Calculated properties

We ran PBE on GeSi$_{2}$N$_{4}$ (space group Cc, #9) ((001) biaxial strain, ε$_{∥}$ = -3%, ε$_{⊥}$ = 0) (remark: doubtful) and found that its hole effective mass m$_{h}$* harmonically averaged over directions is 1.293 m₀. We ran EAM (force field) on AgAl (space group R$\bar{3}$m, #166) (+1.6% strain applied along the [0001] axis) (remark: doubtful: it relaxed to a cell whose proportions differ from the given one's by over 8%) and found that its average volume per atom is 16.8 Å^3/atom.